At the HSE06 level, an indium substitutional on hafnium complexed with a lanthanum substitutional on hafnium in monoclinic HfO2 [#14] (charge -1, spin 1/2, about C1 symmetry, nucleus: O with 1 Hf at 2.06 Å, 1 In at 2.08 Å, 1 O at 2.12 Å and 1 La at 2.35 Å, 2.12 Å from the atom with the most spin) (remark: this charge is never the stable one) shows a net p-electron spin within the atom's projector augmented-wave sphere of 0.405 electrons.